CoPt7 (space group I4/mmm, #139)
functional: vdW-DF2
density of states within about 0.2 eV of the Fermi level: 1.384 states/eV per atom
spin polarisation near the Fermi level: -22.17 %
largest spin moment on one atom: 1.858 μB